A gain peak (mostly the O-H stretch of hydrogen-bonded OH bonded to Si; the lower in wavenumber of 2 such) in the infrared difference spectrum (after less before, reacting groups only, field normal to the surface, 20 cm-1 line width) of the step O-H* + SiMe3(OEt) → O-SiMe2(OEt)* + CH4 on α-cristobalite SiO2(101) surface with 4.9 single silanol groups per nm² (lateral cell size 1.6 nm²) was studied in r²SCAN+rVV10 (remark: not checked against measurements; the product may have lower forms), where its infrared intensity gained (per cell, as that of one line of the same height) equals 180 km/mol.
Within r²SCAN+rVV10, a gain peak (mostly the Ge-H stretch of GeH bonded to two Ge) in the infrared difference spectrum (after less before, reacting groups only, field normal to the surface, 20 cm-1 line width) of the step GeH3* → GeH* + H2(g) (at two bonded surface atoms (Ge-GeH3 and Ge-H)) on otherwise H-covered Si(110) (1.3 nm² cell) (remark: not checked against measurements; the product may have lower forms) is found to have an infrared intensity gained (per cell, as that of one line of the same height) of 1.3 km/mol.